r2SCAN meta-GGA predicts that Sc2Ge2O7 (Fd-3m, no. 227) has a mass density of 5.169 g/cm^3, an average nearest-neighbor distance of 1.933 Å, an a-axis lattice constant of 9.627 Å and an average of the 6 shortest interatomic distances from the Ge site of 1.876 Å.
r2SCAN+rVV10 predicts that CAsF5N2OS2 (P21/c, no. 14) has a computed band gap of 3.00 eV.
rMS-RPBEl predicts that Hf2Pb2C (R-3m, no. 166) has an average DOS within approximately ±0.2 eV of the Fermi level of 0.621 states/eV per atom.
r2SCAN meta-GGA gives Pt2BiN3 (P21, no. 4) a V/N of 15.5 Å^3/atom.
BLYP gives ordered Ba0.8Sr0.2O (I4/m, no. 87) a computed band gap of 2.28 eV.
HSE06 hybrid DFT gives SrPbHf2O6 (Imm2, no. 44) (+1.5% equibiaxial strain in (100)) a computed minimum direct band gap of 4.974 eV, an optical transition energy (median) of 8.832 eV, a strain energy E_s of 5.890 meV atom⁻¹ and a mean in-plane stress σ_∥ (positive = tensile) of 4.715 GPa.
DFT (PBEsol) predicts that HCoOCl (P63mc, no. 186) (udud magnetic order) has a net spin moment of 0.00 Bohr magnetons per atom.
r2SCAN meta-GGA gives Nb2MnFeIr2Al2 (P-4m2, no. 115) (+0.75% equibiaxial strain in (001)) a V/N of 14.8 Å^3/atom.
PET-OMat-S (machine-learned potential) predicts that W4AgRhAl6 (P-3m1, no. 164) has a bulk modulus K of 175 GPa.
r2SCAN meta-GGA predicts that MgCdZn4Te6 (Cm, no. 8) has an electron band mass of 0.13 m_0.
DFT-LDA gives RuIrCo (P3m1, no. 156) (pressure: 12 GPa) a V/N of 12.1 Å^3/atom.
MS1 predicts that ScInGaAlO6 (R3) has an enthalpy of formation of -2.51 eV per atom.